First-principles data

Within r2SCAN+rVV10, the band of the rock of CH3 bonded to Al (mixed with the motion of the slab's own bonds; 3 modes per cell) at the reacting site after the step O-SiMe3* + AlMe3 → O-AlMe2* + SiMe4 (earlier: SiMe3(NMe2) binds at O-H and loses NMe2 as HNMe2) on α-cristobalite SiO2(101) with 4.9 single silanols per nm² (1.6 nm² cell) (remark: not checked against measurements; the product may have lower forms; less sure, as it couples to atoms that were held) is found to have an infrared band strength per cell for out-of-plane polarisation of 14 km/mol.